DFT results

compound	space group	functional	modulus of rigidity (G) [GPa]	elastic modulus [GPa]	Poisson ratio	density ρ [g/cm³]	inverse volume compressibility [GPa]	universal anisotropy
orthorhombic iron silicon sulfide	Pnma, orthorhombic	DFT (r2SCAN)	34.5	88.9	0.29	3.49	69.5	0.29
rhombohedral Co10Mn4VSi5	R-3m, rhombohedral	DFT (r2SCAN)	127	322	0.27	7.57	234	0.48